Relaxed structures from a DFT study of the aqueous oxidation of the Si-Si bond of SiH2-Si on an edge of a ten-atom cage cut from silicon and capped with H, as on a (100) face (a cluster model of silicon) by H2O2 with HCl; 3 further explicit waters, its parts already together, one-step oxidation

They can include metastable forms and fragments. Learned potentials proposed many of the starting structures.

The reactants' complex (1 Cl, 25 H, 5 O and 10 Si atoms, singlet), relaxed in B3LYP-D4 in a continuum of water:
41
pbc="F F F"
Si 0.037 0.817 -4.056
Si -1.911 -0.415 -3.602
Si -3.211 0.742 -2.024
Si -1.98 1.024 -0.043
Si -0.084 2.293 -0.589
Si 1.278 1.096 -2.08
Si 1.852 -1.057 -1.342
Si -0.084 -2.244 -0.754
Si -1.324 -2.517 -2.733
Si -1.479 -1.122 0.762
O -0.814 -1.614 5.095
O 0.365 -0.796 5.139
Cl 2.314 -2.134 3.222
O 3.566 1.71 1.093
O 0.107 1.47 3.574
O 1.505 0.333 1.787
H -0.333 2.146 -4.62
H 0.855 0.102 -5.075
H -2.694 -0.595 -4.86
H -3.603 2.069 -2.575
H -4.459 -0.022 -1.746
H -2.81 1.758 0.958
H -0.549 3.524 -1.292
H 0.658 2.732 0.62
H 2.514 1.878 -2.377
H 2.854 -1.029 -0.246
H 2.478 -1.768 -2.494
H 0.282 -3.586 -0.214
H -2.559 -3.305 -2.459
H -0.52 -3.267 -3.739
H -2.761 -1.881 0.84
H -0.908 -1.084 2.132
H -1.277 -1.294 4.298
H 0.086 0.73 4.228
H 1.814 -0.525 2.237
H 4.044 1.243 0.388
H 3.29 2.55 0.69
H 0.931 0.85 2.478
H -0.813 1.597 3.292
H 1.016 -1.291 4.558
H 2.325 0.885 1.528

The products' complex (1 Cl, 25 H, 5 O and 10 Si atoms, singlet), relaxed in B3LYP-D4 in a continuum of water:
41
pbc="F F F"
Si -1.127 0.529 3.923
Si -2.213 -1.365 3.061
Si -0.537 -2.78 2.229
Si 0.542 -1.767 0.41
Si 1.386 0.358 0.958
Si -0.116 1.711 2.165
Si -1.844 2.535 0.808
Si -2.902 0.713 -0.223
Si -3.775 -0.739 1.417
Si -1.03 -1.535 -1.316
O 4.022 1.697 -1.966
O -1.742 -0.032 -1.178
Cl 4.923 -1.127 -1.119
O -0.207 1.736 -2.788
O 2.681 -1.613 -3.17
O 2.123 0.865 -3.469
H -2.097 1.419 4.62
H -0.105 0.093 4.915
H -2.948 -2.067 4.152
H -1.118 -4.078 1.786
H 0.433 -3.057 3.324
H 1.653 -2.638 -0.068
H 2.605 0.182 1.794
H 1.779 1.071 -0.285
H 0.657 2.861 2.718
H -2.832 3.276 1.641
H -1.307 3.462 -0.228
H -4.002 1.144 -1.126
H -4.382 -1.947 0.793
H -4.862 0.035 2.079
H -2.094 -2.571 -1.242
H -0.399 -1.58 -2.657
H -0.756 1.144 -2.232
H 4.365 0.828 -1.624
H 3.685 2.16 -1.181
H 1.999 -2.202 -2.813
H -0.11 2.551 -2.271
H 1.199 1.166 -3.154
H 3.384 -1.559 -2.469
H 2.843 1.275 -2.855
H 2.229 -0.153 -3.36

The products' complex (1 Cl, 25 H, 5 O and 10 Si atoms, singlet), relaxed in B3LYP-D4 in a continuum of water:
41
pbc="F F F"
Si 0.294 2.405 -3.761
Si 1.1 0.201 -3.728
Si 3.144 0.249 -2.575
Si 2.786 0.839 -0.335
Si 1.636 2.883 -0.154
Si -0.231 3.079 -1.574
Si -2.034 1.755 -0.868
Si -1.29 -0.461 -0.667
Si -0.48 -1.235 -2.74
Si 1.507 -0.87 0.643
O -0.097 -0.431 0.507
O -1.641 -1.203 4.107
Cl -0.699 -4.117 1.372
O -0.805 0.9 2.885
O 0.31 -2.858 3.996
O -3.093 -2.51 2.454
H -0.926 2.506 -4.609
H 1.337 3.294 -4.346
H 1.341 -0.266 -5.125
H 4.038 1.233 -3.247
H 3.805 -1.085 -2.627
H 4.095 0.951 0.372
H 2.58 3.983 -0.498
H 1.208 3.085 1.258
H -0.645 4.513 -1.58
H -3.132 1.831 -1.871
H -2.558 2.231 0.443
H -2.378 -1.359 -0.2
H 0.073 -2.612 -2.621
H -1.673 -1.292 -3.631
H 1.792 -1.027 2.089
H 1.728 -2.16 -0.055
H -0.574 0.528 2.006
H -0.816 -1.822 4.127
H 1.157 -2.412 3.833
H -1.343 -0.332 3.656
H -1.485 1.57 2.71
H -2.29 -1.668 3.455
H 0.084 -3.305 3.136
H -2.38 -3.056 2.023
H -3.449 -1.955 1.741

The reactants' complex (1 Cl, 25 H, 5 O and 10 Si atoms, singlet), relaxed in B3LYP-D4 in a continuum of water:
41
pbc="F F F"
Si -0.646 -2.373 3.439
Si -1.325 -0.625 2.022
Si -2.044 -1.63 0.027
Si -0.236 -2.692 -1.027
Si 0.45 -4.434 0.393
Si 1.135 -3.55 2.458
Si 2.939 -2.089 2.101
Si 2.27 -0.335 0.687
Si 0.53 0.792 1.785
Si 1.615 -1.287 -1.354
O -0.751 1.154 -1.514
O -1.916 1.989 -1.554
Cl -0.277 5.564 -2.326
O -1.643 3.933 -0.082
O -1.802 3.227 -3.689
O 1.238 2.853 -1.796
H -1.784 -3.304 3.684
H -0.216 -1.826 4.757
H -2.453 0.116 2.658
H -3.022 -2.693 0.403
H -2.75 -0.683 -0.871
H -0.673 -3.265 -2.334
H 1.577 -5.187 -0.226
H -0.674 -5.39 0.603
H 1.56 -4.659 3.362
H 3.406 -1.539 3.405
H 4.073 -2.836 1.489
H 3.419 0.593 0.47
H 0.189 2.069 1.113
H 1.009 1.131 3.157
H 1.344 -0.246 -2.379
H 2.745 -2.121 -1.856
H 0.014 1.806 -1.636
H -1.788 2.803 -0.826
H 1.78 2.622 -2.566
H -1.023 3.774 0.65
H -1.181 4.564 -0.696
H -2.673 3.499 -4.024
H -1.355 4.061 -3.385
H 0.858 3.74 -2.004
H -1.919 2.475 -2.52
